Computed values

LAK on r2SCAN geometries predicts that an O atom (bonded to 1 In, 1 Ga and 1 Zn; 2.53 Å from the defect) at an O vacancy (charge 0; the missing O was bonded to 2 Ga and 1 Zn; nearest metals Ga at 1.4 Å, Ga at 1.7 Å, Zn at 2.0 Å, Zn at 3.0 Å and In at 3.2 Å) in amorphous mixed oxide of indium, gallium and zinc in the atomic proportions 2:1:2 (remark: such values missed their lab check; a learned potential made the glass) has a C_Q (e²qQ/h) of ¹⁷O of 4.49 MHz.
LAK on r2SCAN geometries gives an O atom (bonded to 4 In; to 3 In without the defect; 2.76 Å from the defect) at interstitial H (charge -1; as H on metal; nearest metals In at 1.8 Å, Zn at 2.3 Å, In at 2.8 Å, Zn at 3.0 Å and Zn at 3.1 Å) in amorphous In-Ga-Zn oxide (In:Ga:Zn = 4:2:3) (remark: such values missed their lab check; a learned potential made the glass; usually not the lowest form at this charge; the sign means little, as η is near 1) a C_Q (e²qQ/h) of ¹⁷O of 1.05 MHz.